## Ti(CH3CH(CH3)O)4 adsorbed on Si-terminated C54-TiSi2(111) precovered with 4.4 I per nm², slab cell with a surface area of 1.82 nm²
RPBE//rev-vdW-DF2 results
remark: a rough estimate, and no saddle; the path's top lies elsewhere
E_barrier for adlayer penetration, from the gas phase: 5.49 eV